Ca₄Mg₄Sn₃Ge (space group I4mm) was studied in HSE06, where its mean atomic volume equals 27 Å3/atom.

Within PET-OMat-S (machine-learned potential), L12 MnNi3 (space group Pm-3m) (+1% uniaxial strain along [001]) (remark: without LO-TO splitting) is found to have a maximum zone-center phonon frequency (no LO-TO splitting) of 286 cm-1.

Within r2SCAN, SrHOI (space group P6₃mc) (at a pressure of 1.5 GPa) (remark: without LO-TO splitting) is found to have a maximum zone-center phonon frequency (no LO-TO splitting) of 3720 cm-1.

Within PET-OMAD-S (machine-learned potential), TaNb₂Ga (space group P4/mmm) is found to have a mean atomic volume of 17 Å3/atom.

Within PBEsol, SrPdAs (space group P6₃/mmc) (with the lattice vectors of SrPdP) is found to have a lowest zone-center optical phonon frequency (negative if imaginary) of 58.47 cm-1.

Zr2AlIn (space group I4/mmm) was studied in r2SCAN+SOC, where its formation energy per atom equals -0.4 eV per atom.

Within HSE06, ZnGeSe₃ (space group R3̄) is found to have a theoretical band gap E_g of 0.7 eV.

GaAlAs₂ (space group C2/m) was studied in HISS, where its theoretical band gap E_g equals 1.0 eV.